compound, symmetry, case, theory, remark, ΔH_f [eV per atom]
Ba2SrGaO, No. 123, -, PBEsol, -, -1.22
LaYSi2O7, No. 15, "C2 ordered phase, 33% dissimilar pairs", HSE06, -, -3.39
Ru13Ir3, No. 123, -, HSE06, doubtful: it includes the strain energy of another functional's geometry, 0.37
Lu2NO, No. 74, -, r2SCAN, -, -2.60
Cu2CdGeS2Te2, No. 42, -, HSE06, -, -0.36
SrPbNb4O12, No. 10, -, optB88-vdW, doubtful: it includes the strain energy of another functional's geometry, -2.95
AgH4C2N3S2, No. 14, -, r2SCAN+D3(BJ), -, -0.15
TaMn4Au, F-43m, -, PBEsol, -, -0.06
W2Nb2C3, No. 12, -, RPA@r2SCAN, -, -0.35
MgAu2SnSe4, No. 82, -, r2SCAN+SOC, -, -0.42
Cd2Hg2STe3, No. 156, -, r2SCAN+D4+SOC, -, -0.37
Sc3C2, No. 164, -, r2SCAN+SOC, -, -0.66
antiperovskite Lu3AlC, -, -, r2SCAN, -, -0.60
RuNi2Cu3, No. 6, -, optPBE-vdW, doubtful: it includes the strain energy of another functional's geometry, 0.11
Zn4SSe3, No. 31, -, PBEsol, -, -0.70
Ti2Au2C, R-3m, -, MACE-MPA-0 (machine-learned potential), -, -0.59
U2Ir2Ga, P4/mbm, -, rMS-RPBEl, doubtful: it includes the strain energy of another functional's geometry, -0.40
C6H10Cl4N4Pd, No. 2, -, rVV10, -, -0.28
LaSnO2Br, No. 107, -, revTPSS, -, -2.35
TaMo3S8, Imm2, -, rVV10, -, -1.01
HfAu4Zn, No. 12, -, HSE06, -, -0.40
Li3PtPd8, No. 166, -, PET-OMAD-S (machine-learned potential), -, -0.08
ZrMnRhGe, No. 216, -, MS2, -, -0.60
Pd3Nb2S8, P-3m1, -, SCAN+rVV10, -, -0.74